{"formula": "BaAuZn2Ge", "sg": "I4mm", "case": "neutral antisite Zn on the Ge sublattice (ZnGe), 25-atom cell", "xc": "r²SCAN+SOC", "density of states within about 0.4 eV of the Fermi level [states/eV per atom]": 0.361}
{"formula": "Y2PdGa", "sg": "P4/mmm", "case": "(110) surface, 12.4 Å film", "xc": "r²SCAN+SOC", "remark": "doubtful", "density of states within about 0.2 eV of the Fermi level [states/eV per atom]": 0.635}
{"formula": "Hf10MoGe5", "sg": "Pm", "case": "middle pair", "xc": "HISS", "density of states within about 0.4 eV of the Fermi level [states/eV per atom]": 0.465}
{"formula": "SrAgBiSe3", "sg": "P21/m", "xc": "r²SCAN", "volume [Å³/atom]": 27.6}
{"formula": "Sr3AlO4H", "sg": "I4/mcm", "case": "neutral Al-site vacancy (VAl), 36-atom cell", "xc": "rVV10", "calculated widest gap near the Fermi level [eV]": 4.133, "calculated gap between filled and empty levels [eV]": 0.061}
{"formula": "ZrTiSn", "sg": "P-62m", "case": "(10-10) surface, 12.9 Å film", "xc": "GGA-PBEsol", "work function [eV]": 3.87}
{"formula": "BaAu3Si", "sg": "C2/m", "xc": "GGA-PBEsol", "density of states within about 0.4 eV of the Fermi level [states/eV per atom]": 0.417}
{"formula": "Cs2Ag2HfSe4", "sg": "C222", "case": "substitutional Sc impurity at the Hf site (ScHf), 1 in 4", "xc": "GGA-PBEsol", "substitution energy [eV]": 0.56}
{"formula": "K2B2Se7", "sg": "P-1", "xc": "HISS", "calculated widest gap near the Fermi level [eV]": 3.202, "calculated gap between filled and empty levels [eV]": 3.202}
{"formula": "Ir5Pt3Ni2", "sg": "Cm", "xc": "r²SCAN", "remark": "doubtful: it includes the strain energy of another functional's geometry", "energy of mixing from Ir4Ni and Pt4Ni in the R-3m structure [meV/atom]": 64.48}
{"formula": "Ca4AuZn", "sg": "P4/mmm", "xc": "MACE-MPA-0 (machine-learned potential)", "volume [Å³/atom]": 30.3}
{"formula": "Mg2Ni3As", "sg": "P63/mmc", "case": "substitutional Ag impurity at the Mg site (AgMg), 1 in 12", "xc": "HSE06", "density of states within about 0.4 eV of the Fermi level [states/eV per atom]": 0.376}
{"formula": "chalcopyrite CuAlS2", "sg": "I-42d", "case": "Cr substituting for Cu, 1 in 10", "xc": "r²SCAN+rVV10", "substitution energy [eV]": 0.44}
{"formula": "ScPd2Ga", "sg": "Fm-3m", "case": "Pb substituting for Ga, 6.25% Pb", "xc": "r²SCAN", "lattice constant a [Å]": 6.356, "mean distance from the doped site to its 8 nearest neighbours [Å]": 2.876, "change in volume per atom [%]": 0.893}
{"formula": "Zn7Al", "sg": "P-6m2", "case": "neutral Al vacancy, 48-atom cell", "xc": "HSE06", "density of states within about 0.4 eV of the Fermi level [states/eV per atom]": 0.183}
{"formula": "VWGeSi3", "sg": "P4mm", "case": "substitutional Sb impurity at the Ge site (Sb(Ge)), 1 in 4", "xc": "LDA", "density of states within about 0.4 eV of the Fermi level [states/eV per atom]": 0.312}
{"formula": "W3Ge", "sg": "Pm-3n", "case": "neutral W-site vacancy (VW), 32-atom cell", "xc": "GGA-PBEsol", "density of states within about 0.4 eV of the Fermi level [states/eV per atom]": 0.464}
{"formula": "Pd4Ag3", "case": "(101) film, about 8 Å thick ({771} on the underlying cubic axes), with Au for the outermost Ag", "xc": "HSE06", "density of states within about 0.2 eV of the Fermi level [states/eV per atom]": 0.405}
{"formula": "In8Te4Se3S", "sg": "P3m1", "case": "neutral antisite Te on the Se sublattice (TeSe) (site 2 of 3), 48-atom cell, from the pure elements", "xc": "PET-OMAD-S+D3(BJ) (machine-learned potential)", "defect formation energy [eV]": 0.40}
{"formula": "ZrPd6In", "sg": "P4/mmm", "xc": "GGA-PBEsol", "volume [Å³/atom]": 15.6}
{"formula": "HfGeO4", "sg": "P-421m", "case": "(100) facet, 9.2 Å film", "xc": "GGA-PBEsol", "electron affinity [eV]": 4.90}
{"formula": "ScMnRh2", "sg": "P4/mmm", "case": "substitutional Pt impurity at the Rh site (PtRh), 1 in 16", "xc": "r²SCAN", "substitution energy [eV]": -0.70}
{"formula": "LaIrAl2", "sg": "R3m", "case": "substitutional Ni impurity at the Ir site (NiIr), 1 in 16", "xc": "HSE06", "density of states within about 0.4 eV of the Fermi level [states/eV per atom]": 0.557}
{"formula": "FrGaP", "sg": "Immm", "case": "(100) facet, 3.9 Å film", "xc": "HLE17", "calculated smallest direct gap [eV]": 1.872}